DFT results

| compound | space group | case | theory | remark | result |
|---|---|---|---|---|---|
| IrNi3Ge2 | No. 26 | neutral Ge vacancy (next to 4 Ir and 5 Ni), 24-site supercell, all Δμ = 0 relative to the elemental phases | optB88-vdW | doubtful: it includes the strain energy of another functional's geometry | defect formation energy 1.66 eV |
| MgNbIrNi | No. 216 | substitutional Ag on the Ir site, 1-in-8 replacement | PBEsol | - | substitution energy 1.64 eV |
| Mg2ZnN2 | No. 12 | - | PBEsol | - | volume 13.2 Å³ per atom |
| ScInZnSe3 | No. 11 | (010) facet, 5.8-Å-thick slab | r2SCAN | - | calculated smallest direct gap 1.561 eV |